{"compound": "tungsten molybdenum selenide (WMoSe4)", "space_group": "Pm", "method": "HSE06+D3", "energy relative to the P-6m2 order with 0% unlike pairs [meV/atom]": -2.637}